Computed values

Crystal  Symmetry  Case  Method  Remark  Result  measured
iron cobalt boride FeCoB2  Pmc21  -  mBEEF  -  mean density of states in a window of roughly ±0.2 eV centred on E_F 0.315 states/eV per atom; spin polarisation near the Fermi level -49.85 %; maximum atom-resolved spin moment 1.421 μB  -
scandium platinum telluride Sc6PtTe2  P-62m  -  PBEsol  -  c33 120.0 GPa; c44 56.61 GPa; Poisson's ratio (Voigt–Reuss–Hill average) 0.332; longitudinal sound speed in the polycrystalline material 4.492 km/s; S-wave velocity of the polycrystalline material 2.252 km/s; Debye temperature from elastic constants 270.6 K  -
InAlPAs  P3m1  -  r2SCAN  -  c13 36.10 GPa; c33 152.6 GPa; c44 30.98 GPa; Poisson's ratio (Voigt–Reuss–Hill average) 0.275; calculated Vickers hardness (empirical relation) 5.715 GPa; longitudinal sound speed in the polycrystalline material 5.357 km/s  -
Pt-Ag-Au compound Pt6AgAu  P4/mmm  under biaxial strain of -3% in the (001) plane  EAM (force field)  -  elastic strain energy 17.86 meV atom⁻¹; average in-plane stress (σ_xx + σ_yy)/2 (tensile > 0) -6.186 GPa  -
cubic lanthanum titanium trioxide  Pm-3m  -  SCAN  -  mean density of states in a window of roughly ±0.2 eV centred on E_F 0.411 states/eV per atom  -
Mo-Co compound MoCo3  Pmmn  -  PBEsol  -  mean density of states in a window of roughly ±0.2 eV centred on E_F 0.927 states/eV per atom; spin polarisation near the Fermi level -10.90 %; maximum atom-resolved spin moment 0.649 μB  -
W-Pt compound WPt3  Pm-3n  -  PET-OMat-S (machine-learned potential)  -  volume 16 Å3/atom  -
strontium lanthanum platinum phosphide SrLaPt2P2  P-3m1  under biaxial strain of -1% in the (0001) plane  HSEsol  -  calculated E_g 0.0 eV  -
lutetium indium copper telluride LuInCu2Te4  P2/m  -  PBEsol  -  power reflection coefficient at 589 nm 41.99 %; 589 nm refractive index 3.987; imaginary refractive index (589 nm) 1.619; 193 nm refractive index 1.319; imaginary refractive index (193 nm) 2.139  -
potassium copper sulfide KCu4S3  P4/mmm  under biaxial strain of -1% in the (001) plane  PBEsol  -  mean density of states in a window of roughly ±0.2 eV centred on E_F 0.441 states/eV per atom; elastic strain energy 0.660 meV atom⁻¹; average in-plane stress (σ_xx + σ_yy)/2 (tensile > 0) -0.746 GPa  -
UFe2Ge2  I4/mmm  -  PBEsol  doubtful  crystallographic density D_x 10.93 g/cm³; mean nearest-neighbour (NN) spacing 2.452 angstrom; a 3.986 angstrom; unit-cell parameter c 9.469 angstrom; Fe-site bond length averaged over the 4 nearest neighbours 2.297 angstrom  a = 4.024, c = 9.964 Å (ThCr2Si2 type)
Y2TaNbPb2  P-4m2  -  MS1  -  heat of formation -0.3 eV/atom  -